{"formula": "AuMg3", "sg": "P63cm, hexagonal", "case": "r2SCAN structure", "xc": "r2SCAN meta-GGA", "⟨vF⟩ [×10⁵ m/s]": 9.62}